Na4Li11Nb5O20 (#82)
functional: HSE06 hybrid DFT
net magnetic moment μ: 0.00 μB/atom

Ho3Tl5 (#63)
functional: GGA-PBE
remark: 4f moments left out
net magnetic moment μ: 0.00 μB/atom

Hf7Ti2P (P-6m2)
functional: r2SCAN meta-GGA
net magnetic moment μ: 0.00 μB/atom

Li2AlRhS4 (#13)
functional: r2SCAN meta-GGA
net magnetic moment μ: 0.00 μB/atom

Ba3CuNiO5 (#59)
functional: r2SCAN+U
net magnetic moment μ: 0.00 μB/atom

Sc6CoSb2 (#189)
functional: GGA-PBE
net magnetic moment μ: 0.00 μB/atom

MgSc2O4 (#63)
functional: r2SCAN meta-GGA
net magnetic moment μ: 0.00 μB/atom

SrTc2O8 (I4/m)
functional: GGA-PBE
net magnetic moment μ: 0.00 μB/atom

SrInGe (P63/mmc)
functional: r2SCAN meta-GGA
net magnetic moment μ: 0.00 μB/atom

PNH3Cl3 (#31)
functional: r2SCAN+D4
net magnetic moment μ: 0.00 μB/atom

PtPb2 (#225)
functional: r2SCAN+rVV10
net magnetic moment μ: 0.00 μB/atom

Sc2Rh7Zn7 (#166)
functional: r2SCAN meta-GGA
net magnetic moment μ: 0.00 μB/atom